rutile TiO2 with 1 Ti replaced by In and 1 interstitial lithium in a supercell of 16 formula units, stress-free P1 structure, lowest-energy arrangement identified by r2SCAN+rVV10 (remark: not checked against measurements; the rutile cell can't hold a distortion that may lower it) → In-site ECoN 6, maximum atomic displacement of In relative to its ideal position 0.09 Å, maximum atomic displacement of O relative to its ideal position 0.27 Å, mean bond distance around Li 1.938 Å, shortest bond distance involving lithium 1.819 Å, Li-site ECoN 5